DFT results

crystal; symmetry; theory; result
ordered RbCd0.5Zn0.5HTe; Pna2_1, #33; r²SCAN+rVV10; bulk modulus B0 26 GPa
Zr4RhIn; P4/mmm; r²SCAN; formation enthalpy -0.44 eV per atom
Ni6IrCu; Fm-3m, #225; r²SCAN; "G 101 GPa; Young's modulus E 264 GPa"
Be13BCl5F24; Cm; r²SCAN; formation enthalpy -3.11 eV per atom